Simulation summary

α-cristobalite SiO2(101) with 4.9 single silanols per nm², band of the symmetric C-H stretch of CH2 bonded to C and O (one mode per cell) at the reacting site after the step O-H* + SiMe3(OEt) → O-SiMe2(OEt)* + CH4, 1.6 nm² cell / DFT (PBEsol) (remark: not checked against measurements; the product may have lower forms; rough, from few k-points) / sum of the two in-plane components of the infrared intensity per cell 0.6 km/mol
hafnium silicate [No. 141], Mn_Hf center, charge -1, spin 2, about C2v symmetry, nucleus: O with 1 Si at 1.63 Å, 1 Mn at 2.10 Å and 1 Hf at 2.21 Å, 2.1 Å from the atom with the most spin, mean of 2 alike / DD-PBE0 on HSE06 geometries / isotropic hyperfine parameter a for ¹⁷O -7.96 MHz / electron–nuclear dipolar coupling constant T for ¹⁷O (A∥ = A_iso + 2T) -0.65 MHz / spin density integrated over the atom's Voronoi cell 0.021 electrons
tetragonal SrTiO3 [I4/mcm], Cr on Ti's site, charge +2, atom: Ti with 6 O at 1.82 to 2.21 Å, 3.9 Å from the defect / r2SCAN ΔSCF (remark: such values missed their lab check, which had only other elements; metastable, as the same atoms form a lower defect) / Ti 2p core-electron binding energy shift (ΔCEBE) relative to the pristine lattice -0.06 eV / initial-state component of the titanium 2p XPS chemical shift, referenced to the defect-free host -0.14 eV / ΔEB(Ti 2p) due to final-state effects (vs. the pristine host) 0.08 eV
aluminum nitride, O_N–C_N pair, charge -1, spin 1/2, about Cs symmetry, nucleus: C with 4 Al at 1.89 to 1.90 Å, part of the defect, 3.57 Å from the atom with the most spin / HSE06 hybrid DFT (remark: this charge is never the stable one; rough, as it's sensitive to the k-mesh) / smallest-magnitude principal value of the ¹³C hyperfine tensor 5.01 MHz / intermediate-magnitude principal value of the ¹³C hyperfine tensor 5.11 MHz / largest-magnitude principal value of the ¹³C hyperfine tensor 6.72 MHz / core-polarization contribution to the ¹³C isotropic hyperfine coupling constant -0.09 MHz
TiC [Fm-3m], Ca on Ti's site, rich limits set by the pure elements or spontaneous vacancies, ignoring other compounds / PBEsol on r2SCAN geometries (remark: not checked against measurements) / defect formation energy of dissolved Ca, Ti-rich chemical potentials, bulk Ca reference 4.45 eV / defect formation energy of dissolved Ca, C-rich chemical potentials, bulk Ca reference 3.78 eV
Al(C2H5)F2 on the mixed aluminum/ruthenium-terminated RuAl (110) surface / optB88-vdW//rev-vdW-DF2 (remark: the same calculation in rev-vdW-DF2 missed its lab check) / adsorption energy ΔE_ads (exothermic negative) -1.79 eV / formation energy ΔEf with respect to solid aluminum and gaseous CH4, HF and H2 -3.34 eV
single Ru adatom on 1 ML pseudomorphic Ru/Pt(111) / DFT (PBEsol) (remark: the same calculation in r2SCAN+rVV10 missed its lab check on metal adatoms; the added element's arrangement is assumed) / adatom binding energy relative to the free atom (negative = bound) -7.274 eV
SiH3CH3 adsorbed on Si-terminated tetragonal MoSi2(112) precovered with 8.1 Cl per nm², 1.24 nm² cell / rev-vdW-DF2 (remark: the surface itself rearranges; the layer has a lower arrangement that the search missed; may include a further rebuilding of the surface) / net adsorbate charge (Bader partitioning of the electron density) 0.02 e / ΔΦ_ads -0.14 eV / wavenumber of the stiffest harmonic adsorbate mode 3025 1/cm